molybdomenite (lead selenite) | DD-r2SCANH with spin-orbit coupling | smallest vertical gap relative to the band gap E<sub>g</sub>, both from DD-r2SCANH 0.00 eV
LiCaAlF<sub>6</sub> (LiCAF) [R3, No. 146] | DD-r2SCANH | smallest vertical gap relative to the band gap E<sub>g</sub>, both from DD-r2SCANH 0.03 eV
Br1 Nb1 Se1 [R3m, No. 160] | DD-r2SCANH with spin-orbit coupling | smallest vertical gap relative to the band gap E<sub>g</sub>, both from DD-r2SCANH 0.03 eV
Cu1 Rb1 Se1 [P6<sub>3</sub>/mmc, No. 194] | DD-r2SCANH with spin-orbit coupling | smallest vertical gap relative to the band gap E<sub>g</sub>, both from DD-r2SCANH 0.00 eV
Ac1 Na1 O2 [R-3m, No. 166] | DD-r2SCANH with spin-orbit coupling | smallest vertical gap relative to the band gap E<sub>g</sub>, both from DD-r2SCANH 0.44 eV
Bi2 F7 Rb1 [C2/m, No. 12] | DD-r2SCANH with spin-orbit coupling | smallest vertical gap relative to the band gap E<sub>g</sub>, both from DD-r2SCANH 0.23 eV